Simulation summary

Ru9Zn7Sb8 [#225], As_Sb defect (4-fold site), 1 in 8 by DFT-PBEsol → DOS within ~0.4 eV of E_F 0.582 states/eV per atom
FeZnO3 [R-3], Hg substituting for Zn, 1 in 8 by DFT-r2SCAN (remark: doubtful: the cells may differ in a second way, such as a distortion that only some of them made, so their differences needn't come from the stated change) → DOS within ~0.4 eV of E_F 0.250 states/eV per atom, degree of spin polarisation around E_F 6.35 %, largest on-site spin moment 3.971 μB
L21 Co2FeSi, Ge_Si defect, 1 in 8 by DFT-r2SCAN → DOS within ~0.4 eV of E_F 0.305 states/eV per atom, degree of spin polarisation around E_F -8.45 %, total spin magnetic moment of the cell 47.82 μB, largest on-site spin moment 3.135 μB
TaW2Mo3 [#123] by LDA (VWN) → DOS within ~0.4 eV of E_F 0.512 states/eV per atom
Hf5Ga2C3 [#2] by DFT-HSE06 → DOS within ~0.4 eV of E_F 0.213 states/eV per atom
Pt3Bi2Se2 [I213], Br substituting for Se, 1 in 8 by HISS → DOS within ~0.4 eV of E_F 0.180 states/eV per atom
VFeSb [#194], Vac_Sb (q = 0) defect, 36-atom cell by DFT-r2SCAN (remark: doubtful) → DOS within ~0.4 eV of E_F 0.730 states/eV per atom, degree of spin polarisation around E_F -3.68 %, total spin magnetic moment of the cell 27.26 μB, largest on-site spin moment 2.776 μB
Zr5Te4 [I4/m], N substituting for Te, 1 in 12 by r2SCAN+SOC → DOS within ~0.4 eV of E_F 0.617 states/eV per atom
Ca2AuCu3Ge4 [P-4m2], neutral Ca vacancy, 30-atom cell by DFT-r2SCAN → DOS within ~0.4 eV of E_F 0.406 states/eV per atom
Ti3W3Al2 [#155], Ta_W defect, 1 in 12 by DFT-r2SCAN → DOS within ~0.4 eV of E_F 0.992 states/eV per atom
Ta4CuGa [#97], Ni_Cu defect, 1 in 4 by r2SCAN-L → DOS within ~0.4 eV of E_F 0.743 states/eV per atom
PtPd2Ag6 [#12], Au_Ag defect (next to 8 Ag, 1 Pd and 3 Pt), 4.17% Au by DFT-HSE06 → DOS within ~0.4 eV of E_F 0.217 states/eV per atom